According to HSE06+D3, a sheet of MgS2C2O6F6 (space group R-3, No. 148) (1-layer slab) has an ionization potential (IP) of 9.42 eV.
At the HSE06 level, a neutral native O interstitial in La2ScFeO6 (space group P-1, No. 2) (30 atoms per supercell, pure elements as reference) (remark: not the ground state; doubtful: it includes the strain energy of another functional's geometry) shows an energy of formation of 1.60 eV.
According to r2SCAN, W incorporated on the Mo sublattice (site 2 of 3) in TiNbMo6 (space group P4/mmm, No. 123) (site fraction 1/24) has a cell length a of 4.477 angstrom, a unit cell dimension c of 6.334 angstrom, a ⟨dNN⟩ (dopant site, 8-fold coordination) of 2.742 angstrom and a ΔV/V (per-atom volumes) of 0.051 %.
At the HSE06 level, Ca2RuIr3Si4 (space group P-4m2) shows a density of electronic states g(E) within roughly 0.4 eV on either side of the Fermi level of 0.343 states/eV per atom.